DFT results

With HSEsol, we obtain for HfZrTi6O16 (Pmmm, #47) (remark: doubtful: it includes the strain energy of another functional's geometry) a mixing energy relative to HfTi3O8 and ZrTi3O8 in the Immm structure of 0.166 meV atom⁻¹.
Calculations on a (110)-oriented LaOBiTe2 surface (P4/nmm, #129) (film thickness 8.5 Å) with DFT-HSE06 yield a theoretical smallest direct gap of 0.924 eV.
With PET-OMAD-S (machine-learned potential), we obtain for CaIn2Si2 (P4mm, #99) an elastic stiffness constant C11 of 69.72 GPa, an elastic stiffness constant C12 of 29.28 GPa, an elastic stiffness constant C13 of 23.74 GPa, an elastic stiffness constant C33 of 62.20 GPa and an elastic stiffness constant C44 of -2.50 GPa.
With r2SCAN+D3(BJ), we obtain for substitutional germanium (GeAg) in hcp silver (1/36 substitution) a density of electronic states g(E) within roughly 0.4 eV on either side of the Fermi level of 0.266 states/eV per atom.
Calculations on Li2BiSbO6 (R3, #146) with DFT-PBE yield a highest zone-center phonon frequency of the computed cell of 597.4 cm-1 and a mixing energy relative to LiBiO3 and LiSbO3 in the R-3 structure of 3.315 meV atom⁻¹.
With DFT-PBEsol, we obtain for a tin-on-hafnium substitution (SnHf) in tetragonal hafnium dihydride (1/16 substitution) a substitution energy E_sub of 4.2 eV.
Calculations on CuPt-ordered In0.5Ga0.5P (R3m, #160) with PET-OMat-S (machine-learned potential) yield an average volume per atom of 24 A^3/atom.
Calculations on ordered Hf0.125Zr0.875N (C2/m, #12) with PET-MAD-S 1.6 (machine-learned potential) yield a Voigt–Reuss–Hill shear modulus of 130.8 GPa, a polycrystalline Young's modulus (Hill) of 324.5 GPa and a VRH Poisson's ratio of 0.240.
Calculations on HfI4 (hafnium tetraiodide) (P2/c, #13) with DFT-PBE yield a theoretical energy band gap of 2.0 eV.
Calculations on 1T-hafnium disulfide (P-3m1, #164) with PET-OMat-S+D3(BJ) (machine-learned potential) yield a bulk modulus B0 of 42 GPa. In the lab, HfS2 (P-3m1) shows a bulk modulus of 31.9 GPa.
With DFT (LDA), we obtain for Cd substituting for Pb in MgAu2PbSn2 (R3m) (1 in 4) a density of electronic states g(E) within roughly 0.4 eV on either side of the Fermi level of 0.384 states/eV per atom.
With DFT-PBEsol, we obtain for a scandium-on-chromium substitution (ScCr) in rutile-type chromium dioxide (1/8 substitution) a substitution energy E_sub of -2.7 eV.
Calculations on Pb substituting for Sc (next to 4 S and 2 Se) in a sheet of Sc4S3Se3 (1 in 8) with DFT-PBE (remark: doubtful) yield a workfunction of 5.9 eV.
With PET-OMat-S (machine-learned potential), we obtain for Ir3Te5Se (Cm) a heat of formation of -0.3 eV atom⁻¹.
Calculations on Nb3W2Mo (P3m1, #156) with MACE-MPA-0 (machine-learned potential) yield a Voigt–Reuss–Hill shear modulus of 80.01 GPa, a polycrystalline Young's modulus (Hill) of 218.5 GPa, an elastic stiffness constant C11 of 376.6 GPa, an elastic stiffness constant C12 of 210.0 GPa, an elastic stiffness constant C13 of 232.5 GPa and an elastic stiffness constant C33 of 329.2 GPa.
Calculations on a (100)-oriented Mg2Ti3O8 surface (C2/m, #12) (film thickness 9.7 Å) with DFT-PBEsol yield a theoretical energy band gap of 3.0 eV.
Calculations on In2GaAl4PAs6 (Cm) with DFT-PBE yield a mean nearest-neighbour (NN) distance of gallium for a coordination number of 4 of 2.476 Å and a mean nearest-neighbour (NN) distance of indium for a coordination number of 4 of 2.633 Å.
With DFT-r2SCAN, we obtain for a (10-10)-oriented wurtzite cadmium selenide surface (film thickness 11.4 Å) (remark: doubtful: it includes the strain energy of another functional's geometry) a specific surface energy of 0.3 J m⁻².
With DFT-PBE, we obtain for a neutral indium vacancy (VIn) in InN (indium nitride) (calculated in a cell of 36 atoms) an average outward breathing displacement of the defect's nearest neighbours of 0.248 Å and a maximum displacement of a host atom from its unrelaxed position of 0.310 Å.
With DFT-r2SCAN, we obtain for In5NP3As (Imm2, #44) an average volume per atom of 24 A^3/atom.
With revTPSS, we obtain for the (100) surface of HfO2 (P42/nmc) (9.0 Å film) a CBM depth below vacuum of 1.7 eV. Measurements on HfO2 (phase not stated) find an electron affinity of 2.7 eV.
Calculations on a neutral As-on-Al antisite (site 4 of 6) in Al6PAs2Sb3 (Pm) (48-atom cell, from the pure elements) with DFT-PBEsol yield an E_f of 1.6 eV.
With DFT-r2SCAN, we obtain for an aluminum-on-cobalt substitution (AlCo) in Co3PdSi4 (R3, #146) (1/12 substitution) a density of electronic states g(E) within roughly 0.4 eV on either side of the Fermi level of 0.360 states/eV per atom.
With PBE+D3(BJ), we obtain for an isolated sheet of 10H-lead iodide (3-layer stack) a CBM depth below vacuum of 3.8 eV.